First-principles data

| compound | case | theory | r_Al–F (bond formed during the reaction) [Å] | aluminum-fluorine bond order from Mayer analysis for the bond that the reaction forms |
|---|---|---|---|---|
| the product complex of the gas-phase ligand exchange ReF6 + AlH(CH3)2 → ReHF5 + Al(CH3)2F | doublet | ωB97X-D3(BJ) | 1.85 | 0.52 |